First-principles data

Ta(110) (Im-3m)/CuAl2(110) (I4/mcm) stack by r2SCAN+rVV10 → ideal work of separation (W_sep) 3.82 J m⁻², shortest film–substrate distance 2.67 Å, contact potential difference Φ(Ta) − Φ(CuAl2) 0.539 eV
TiTa2VC2 (P3m1) by r²SCAN (remark: the magnetic order is undecided) → maximum atomic magnetic moment μ_max 0.08 μB, spontaneous magnetization 0.05 T, magnitude of the spin polarization at the Fermi level 10 %, E(lowest non-FM order) − E(FM) 3 meV per magnetic atom
MgCl2(0001) (P-3m1)/Rb2PtS2(011) (Immm) heterojunction by r2SCAN+rVV10 with HSE06 band edges → VBO (MgCl2 relative to Rb2PtS2) -5.64 eV, CBO (MgCl2 relative to Rb2PtS2) -1.05 eV
Fm-3m LuN(100) on Ia-3 Sc2O3(100) by r2SCAN+rVV10 → ideal work of separation (W_sep) 1.37 J m⁻², shortest film–substrate distance 2.09 Å, interface dipole potential step ΔV 0.408 eV
In0.5625Ga0.4375As/In0.625Al0.1875Ga0.1875As on InP(001) by HSE06+SOC → CBO (In0.625Al0.1875Ga0.1875As relative to In0.5625Ga0.4375As) 0.152 eV, VBO (In0.5625Ga0.4375As relative to In0.625Al0.1875Ga0.1875As) 0.103 eV, calculated band gap of In0.5625Ga0.4375As 0.601 eV, calculated band gap of In0.625Al0.1875Ga0.1875As 0.856 eV
SrMnO3(100) (Pm-3m)/ZnO(11-20) (P63mc) stack by r2SCAN+rVV10 → ideal work of separation (W_sep) 2.84 J m⁻², shortest film–substrate distance 1.85 Å, interface dipole potential step ΔV 0.502 eV
Fm-3m Pt(100) on Pm-3m ScF3(100) by r2SCAN+rVV10 (remark: this method failed a lab check: work of separation) → ideal work of separation (W_sep) 0.434 J m⁻²
Ni3Be2ZnGe (Cmcm) by r²SCAN → volume per atom 10.8 Å³ per atom